ordered Sn0.25Ge0.75Se (C2/m), +0.5% (001) biaxial strain by PET-OMat-S (machine-learned potential) => volume 24 Å³/atom
ordered Mg0.4Cd0.4Hg0.2S (P3m1) by PET-OMat-S (machine-learned potential) (remark: without LO-TO splitting) => highest zone-center phonon 363 cm-1
Mo3W4 (I4mm) by vdW-DF-cx => density of states within about 0.2 eV of the Fermi level 0.798 states/eV per atom
ordered NaTa0.5Nb0.5O3 (P4/mmm), ε_biax = -4.5% in the (001) plane, all other strains zero by DFT-PBEsol (remark: doubtful) => hole mass (harmonic mean over directions) 1.545 m_e